Simulation summary

a 4-atom Sn cluster on bare TaC(100) (lowest heaped or upright form) was studied in r2SCAN+rVV10, where its shortest Sn-Sn distance within the cluster equals 2.87 Å, its shortest distance to a surface C atom equals 2.28 Å, its net Bader charge on the cluster equals 0.20 e, its net Hirshfeld spin moment on the cluster equals 0.0 μB and its adhesion energy against the free cluster frozen in this shape (positive if bound) equals 7.19 eV.

Within r2SCAN+rVV10, a supported Sn_4 cluster on a single layer of MoTe₂ (lowest flat-lying form) is found to have a shortest Sn-Sn distance within the cluster of 2.84 Å, a shortest distance to a surface Te atom of 3.17 Å, a net Bader charge on the cluster of 0.14 e, a net Hirshfeld spin moment on the cluster of 0.0 μB and an adhesion energy against the free cluster frozen in this shape (positive if bound) of 1.05 eV.